Calculated properties

amorphous InGaZnO_x (In/Ga/Zn molar ratio 5/1/3), O atom (bonded to 1 In, 1 Ga and 2 Zn; 3.58 Å from the defect) at an O vacancy (charge 0; the missing O was bonded to 1 Ga and 2 Zn; nearest metals Ga at 1.6 Å, Zn at 1.7 Å, Zn at 1.8 Å, In at 3.0 Å and Ga at 3.4 Å) by HSE06 on r²SCAN geometries (remark: such values missed their lab check; a learned potential made the glass) -> ¹⁷O C_Q -4.39 MHz
In-Ga-O in the amorphous phase (In:Ga at. ratio 3:1), O atom (bonded to 4 In; 2.77 Å from the defect) at interstitial H (charge -1; as a hydroxyl; nearest metals In at 2.5 Å, In at 2.5 Å, In at 2.8 Å, In at 3.0 Å and In at 3.1 Å) by HSE06 on r²SCAN geometries (remark: such values missed their lab check; a learned potential made the glass; it may ionize in a larger cell; metals trap two of the electrons, and in HSE06 such forms are almost never as stable as charge +1; includes a lasting rearrangement of the glass) -> ¹⁷O C_Q -2.48 MHz